DFT results

aluminum molybdenum oxide Al<sub>2</sub>Mo<sub>3</sub>O<sub>12</sub> [Pbcn, No. 60] | HSE | ΔH<sub>f</sub> -2.31 eV atom⁻¹
intermetallic Ca<sub>3</sub>Au<sub>5</sub> [P-62m, No. 189] | r²SCAN | ΔH<sub>f</sub> -0.80 eV atom⁻¹